| crystal | system | functional | remark | common logarithm of the net per-site reaction rate in s⁻¹ at 150 °C, competition from other reactions ignored | common logarithm of the net per-site reaction rate in s⁻¹ at 250 °C, competition from other reactions ignored | common logarithm of the net per-site reaction rate in s⁻¹ at 350 °C, competition from other reactions ignored |
|---|---|---|---|---|---|---|
| non-crystalline HfO2 with 6.7 surface OH groups per square nanometer | reaction Hf(NMe2)4 → HfC8H24N4(H)* (in which the surface's O-H bond parts, with what it took from the surface in brackets; Hf(NMe2)4 = tetrakis(dimethylamido)hafnium) at a full inhibitor layer of butanoic acid (bound by nPrCOOH + OH* → C4H7O2* + H2O; 5.0 per nm²), lateral cell area 1.19 nm², under 10 Pa of gas | transition-state theory on rev-vdW-DF2//r²SCAN+rVV10 | not checked against measurements; a higher saddle may lie on the way; a product has no bond to the surface, and might desorb; a surface atom is drawn up, over an unknown barrier; an unconfirmed saddle; one patch of a glass that a learned potential made; the product can fall back, so it assumes a further step that takes 1 s; with estimated vibrations | -52.4 | -46.4 | -42.3 |